Calculated properties

zinc blende BeS in F-43m, #216, at 1.5 GPa | AFQMC | incompressibility 109 GPa; vs observed: BeS (F-43m) at ambient pressure: bulk modulus = 105 GPa
SrMgSi4 in P6/mmm, #191 | PET-MAD-S 1.6 (machine-learned potential) | incompressibility 48 GPa
LaZrCo2Si2 in P-3m1, #164 | MACE-MPA-0 (machine-learned potential) | incompressibility 116 GPa
MgCd3SSe3 in R3m | GGA-PBEsol | incompressibility 53 GPa
CsRbH2Br4 in I422, #97 | PET-OMat-S (machine-learned potential) | incompressibility 9 GPa
Y2Ga in I4/mmm, #139 | HSE | incompressibility 55 GPa
Os3As2 in P-3m1 | GGA-PBEsol | incompressibility 245 GPa
ReAlPb in I4mm, #107 | PET-OMat-S (machine-learned potential) | incompressibility 115 GPa
Cu2Pt3 in P-3m1, #164 | MACE-MPA-0 (machine-learned potential) | incompressibility 157 GPa
Rb2CuAuO4 in Amm2 | GGA-PBEsol | incompressibility 33 GPa
HfMn3P2 in I4mm, #107 | HSE (remark: doubtful) | incompressibility 109 GPa
YCuZn5 in P4/mmm | PET-OMat-S (machine-learned potential) | incompressibility 69 GPa
Pd7Al in Fm-3m | PET-OMat-S (machine-learned potential) | incompressibility 162 GPa
MgHf3ZrZn in I4/mmm, #139 | GGA-PBEsol | incompressibility 89 GPa
K3Sc3TeSe5 in Cm, #8 | GGA-PBEsol | incompressibility 41 GPa
4H-SiC in P6_3mc, #186, P63mc starting geometry | PET-OMAD-S (machine-learned potential) | incompressibility 213 GPa; vs observed: bulk modulus = 220 GPa (4H, 300 K, adiabatic, from measured elastic constants)
BaVNiAs2 in I-4m2, #119 | SevenNet-0 (machine-learned potential) | incompressibility 52 GPa
PtSn2S5Se in P3m1 | rVV10 | incompressibility 41 GPa
SrCaGa2 in Amm2, #38 | GGA-PBEsol | incompressibility 34 GPa
BaAuSn in P63/mmc | GGA-PBEsol | incompressibility 47 GPa
TiIr2 in Cmmm, #65 | MACE-MPA-0 (machine-learned potential) | incompressibility 276 GPa
Mg2Hg3S4Te in R3m | MACE-MPA-0 (machine-learned potential) | incompressibility 43 GPa
Rb2NaNbSe4 in I-42m | GGA-PBEsol | incompressibility 17 GPa
SrCaO2 in R-3m, #166 | PET-OMat-S+D3(BJ) (machine-learned potential) | incompressibility 99 GPa
ZrZnGa2 in P4/mmm, #123 | GGA-PBEsol | incompressibility 114 GPa
Sr2ZnO3 in Pnma | rigid-ion Morse (force field) | incompressibility 85 GPa
HfV2Rh9 in P-3m1 | SevenNet-0 (machine-learned potential) | incompressibility 239 GPa
Sc3Zn2Al in P-3m1, #164 | HSE | incompressibility 79 GPa
LiHfRhPb in F-43m, #216 | GGA-PBEsol | incompressibility 131 GPa
Cu2CdSiTeS3 in Cm, #8 | GGA-PBEsol | incompressibility 75 GPa
BeMgSn2As4 in I-42m, #121 | GGA-PBEsol | incompressibility 59 GPa
Zr5TiSi4 in P4/m, #83 | GGA-PBEsol | incompressibility 144 GPa